DFT results

Task: estimate the PBEsol result for TiCo₄Pt₃ [I4/mmm] (9 GPa).
Answer: degree of spin polarisation around EF -50.73 %

Task: estimate the PBEsol result for CdSn₃S₃Te [R3m] (at the lattice parameters of CdZn₃S₃Te).
Answer: calculated energy band gap 0.0 eV

Q: What does r2SCAN-L give for B₂PAs [R3m] ((101̄0) plane strained biaxially by +2.4%, remaining dimensions unchanged)?
A: The electron effective mass m* is 0.32 m₀.

Task: estimate the AK13 result for ZrMo₂O₈ (zirconium(IV) molybdate) [P3̄m1] (-1% strain applied along the [11̄00] axis) (remark: doubtful).
Answer: direction-averaged hole mass mh (harmonic mean) 5.372 m₀

Q: What does PBEsol give for PbGe₄SiN₈ [I4̄]?
A: The bulk modulus B0 is 173 GPa.

Task: estimate the LDA result for C10H10Br6IN2P [C2/m] (remark: doubtful).
Answer: direction-averaged hole mass mh (harmonic mean) 1.289 m₀

Task: estimate the DD-RSH-CAM result for PtSCl₂ [P1̄] ((100)-plane biaxial strain: +2.4%).
Answer: calculated energy band gap 3.5 eV

Q: What does r2SCAN give for Zr₃Ta₄C₇ [R3m] ((0001)-plane biaxial strain: -1.5%)?
A: The unit-cell edge length a is 3.176 Å, the c is 55.98 Å, the crystal density is 11.01 g/cm^3, the mean nearest-neighbour distance is 2.249 Å, the min. C–1NN distance is 2.221 Å and the longest C bond length in the first coordination shell is 2.332 Å.

Q: What does PBEsol give for SrLi₂Se₂ [I4₁/amd]?
A: The calculated Eg (direct) is 2.289 eV.

Task: estimate the MS2 result for CaPb₂Te₃ [I4/mmm].
Answer: calculated energy band gap 1.1 eV

Q: What does PBEsol give for Y₃TaO₇ [Cmcm] (sheared by +6.75% between the [001] and [100] axes)?
A: The direction-averaged hole mass mh (harmonic mean) is 1.874 m₀, the E(ε) − E(0) is 18.35 meV/atom and the σ_shear is 6.705 GPa.

Task: estimate the HSE06 result for Cs₂AgSiBr₅Cl [I4mm].
Answer: E_form -1.2 eV atom⁻¹

Task: estimate the LDA result for MgHg₃SSe₃ [P3m1].
Answer: E_form -0.5 eV atom⁻¹

Task: estimate the MACE-MPA-0 (machine-learned potential) result for Pr₂ZrO₂ [I4/mmm].
Answer: C44 16.34 GPa, Poisson's ratio (Voigt–Reuss–Hill average) 0.378, polycrystalline longitudinal elastic wave velocity vl 3.852 km s⁻¹, speed of sound (shear waves, polycrystal) 1.704 km s⁻¹ and Debye temperature ΘD from the average sound velocity 201.2 K

Task: estimate the r2SCAN+D3(BJ) result for cinnabar (HgS) [P3221] (+4.5% shear strain between [1-100] and [11-20]).
Answer: direction-averaged hole mass mh (harmonic mean) 0.946 m₀, E(ε) − E(0) 2.194 meV/atom and σ_shear 0.646 GPa

Q: What does HSE06 give for PdO₂F [C222₁] ((010)-plane biaxial strain: -3%)?
A: The near-Fermi-level density of states (DOS, window half-width ≈ 0.2 eV) is 0.316 states/eV per atom.